1. Ti3Nb3Pb2B (P-62m): DFT-PBEsol cell volume per atom 18 Å^3/atom
2. KNaLa2V2O8 (P4mm): SCAN (remark: the magnetic order is undecided) total magnetic moment per atom 0.0 μB/atom
3. Ta3WNi2N(110) (Fd-3m), no spin: DFT-PBEsol surface energy σ 3.3 J/m²
4. Ga7TcSi8O28 (P1): PBE0 (remark: the magnetic order is undecided) highest magnetic moment on any atom 2.19 Bohr magnetons, μ_0M_s 0.09 T
5. Be2PoTe (I-42d): DD-r²SCANH with spin-orbit coupling offset of the lowest direct gap above the band gap computed with DD-r²SCANH 0.02 eV
6. CoPtHg8 (Pm-3m), (110) surface: RPBE RPBE molecular adsorption energy of O2 -1.30 eV
7. LiPt4 (P63/mmc): DFT-r2SCAN mass per unit volume 12.48 g/cc, energy above the convex hull of competing phases 469 meV atom⁻¹, cohesive energy of the solid 4.78 eV/atom, density of states at the Fermi level 0.94 per eV per atom
8. RbBaZrNbO6 (F-43m): DFT-r2SCAN modulus of rigidity (G) 98 GPa, tensile modulus 243 GPa